| Compound | Space group | Case | Theory | Largest screened d-shell local moment in the paramagnetic phase [Bohr magnetons] | Largest instantaneous d-shell magnetic moment [Bohr magnetons] | Quasiparticle mass enhancement 1/Z |
|---|---|---|---|---|---|---|
| ScNiBi2 | #129 | under an applied pressure of 2 GPa | PBEsol+DMFT | 0.060 | 0.936 | 1.122 |